Calculated properties

Within DFT-PBEsol, Cd3ZnTe4 (space group R3m) is found to have a calculated minimum direct band gap of 0.632 eV.